Computed values

Crystal	Symmetry	System	Functional	Remark	Result
rhombohedral molybdenum disulphide	-	Mo-site Ru	r²SCAN+rVV10 with HSE06 band edges	less sure for a partly filled d or f shell; a charge may not be stable	(2+/+) level relative to the valence band maximum 0.02 eV; (2+/+) level's depth below the conduction band minimum 1.41 eV
ordered In0.125Al0.875N	No. 8	interstitial Fe, atomically ordered alloy	r²SCAN with HSE06 band edges	a lower state may be missing; less sure for a partly filled d or f shell; the host's gap may be too narrow	(2+/+) level relative to the valence band maximum 2.44 eV; (2+/+) level's depth below the conduction band minimum 2.09 eV; (+/0) level relative to the valence band maximum 3.43 eV; (+/0) level's depth below the conduction band minimum 1.10 eV
HfZrO4	Pc	Ta on Hf's site, an ordered alloy, in its lowest form at each charge	DD-r²SCAN	not checked against measurements	(0/-) level relative to the valence band maximum 5.46 eV; linear pressure coefficient of ε(0/-1) − E_VBM 20 meV/GPa; pressure coefficient of EC − ε(0/-1) -6 meV/GPa
ferroelectric LiTaO3	R3c	Ti on Ta's site	r²SCAN with HSE06 band edges	less sure for a partly filled d or f shell; the host's gap is unsure; this method missed its lab check	(3+/2+) level relative to the valence band maximum 1.01 eV; (3+/2+) level's depth below the conduction band minimum 4.43 eV; (-/2-) level relative to the valence band maximum 4.90 eV; (-/2-) level's depth below the conduction band minimum 0.54 eV
diamond-cubic germanium	No. 227	interstitial Mo	G₀W₀@r²SCAN + r²SCAN relaxation energies	an unsure finite-size correction; a lower state may be missing; spin-orbit coupling matters here, and is left out; less sure for a partly filled d or f shell; not converged with the cell's size; not checked against measurements	(+/0) level relative to the valence band maximum 0.42 eV
monoclinic hafnia	No. 14	O-site N, oxygen site having 3 hafnium neighbours, mean distance 2.08 Å, excess of spin-up over spin-down worth 1 μB at charge +2 and 0 μB at charge +1, charge +1 relaxed to a metastable form	HSE06	it has rearranged away from the named sites; one charge is never the lowest (negative U)	(2+/+) level relative to the valence band maximum 2.07 eV; (2+/+) level's depth below the conduction band minimum 3.65 eV
silicon-I	-	Au–In defect pair (Au_Si–In_Si), M_tot = 1 μ_B at q = -1, M_tot = 0 μ_B at q = -2	HISS	this method missed its lab check	(-/2-) level relative to the valence band maximum 1.28 eV; (-/2-) level's depth below the conduction band minimum 0.14 eV
N on O's site in amorphous In-Zn oxide (In:Zn = 5:1)	-	at an O site originally bonded to In at 2.08 Å, In at 2.13 Å, In at 2.17 Å, In at 2.27 Å	HSE06	a learned potential made the glass; not checked against measurements, and a related check on crystals missed; one site in one model	(+/-) level relative to the valence band maximum 1.20 eV
macedonite (PTO)	-	interstitial Ru	DD-RSH-CAM	a lower state may be missing; less sure for a partly filled d or f shell; this method missed its lab check	(4+/3+) level relative to the valence band maximum 0.79 eV; (4+/3+) level's depth below the conduction band minimum 3.09 eV; (3+/2+) level relative to the valence band maximum 1.43 eV; (3+/2+) level's depth below the conduction band minimum 2.45 eV; (2+/+) level relative to the valence band maximum 1.75 eV; (2+/+) level's depth below the conduction band minimum 2.13 eV
Ni adatom on freestanding monolayer 1T-PtSe2	-	-	HSE06	such values missed their lab check	(2+/+) level relative to the valence band maximum -0.71 eV; (2+/+) level's depth below the conduction band minimum 2.69 eV; absolute (+2/+1) transition level (vacuum level = 0) -6.84 eV; (+/0) level relative to the valence band maximum 1.01 eV; (+/0) level's depth below the conduction band minimum 0.97 eV; absolute (+1/0) transition level (vacuum level = 0) -5.12 eV
Al7BN8	No. 8	B-site Sb, atomically ordered alloy	HSE06	the host's gap may be too narrow	(2+/0) level relative to the valence band maximum 2.63 eV; (2+/0) level's depth below the conduction band minimum 2.43 eV; (0/2-) level relative to the valence band maximum 4.00 eV; (0/2-) level's depth below the conduction band minimum 1.06 eV
hexagonal La2O3	P-3m1	N on O's site next to interstitial H, in its lowest form at each charge	r2SCAN	the pair may not be bound; not checked against measurements	(0/2-) level relative to the valence band maximum 3.34 eV; linear pressure coefficient of ε(0/-2) − E_VBM 4 meV/GPa; pressure coefficient of EC − ε(0/-2) -3 meV/GPa